According to DFT-r2SCAN, a germanium-for-indium substitution in orthorhombic Sc3InO2 (space group Pmmn, #59) (1-in-4 replacement) has a substitution energy of 0.05 eV. According to DFT-HSE06, rhombohedral ordered In0.75Al0.25P (space group R-3m, #166) has a density of states within about 0.2 eV of the Fermi level of 0.386 states/eV per atom. According to DFT-HSE06, a (100) slab of BaPtAuBi2 (~10 Å thick, indexed on the ordered crystal's axes, outermost Bi replaced by P) has a calculated band gap of 0.00 eV. At the DFT-PBEsol level, rhombohedral FePd2Al4 (space group R-3m, #166) shows a volume of 14.5 Å³/atom.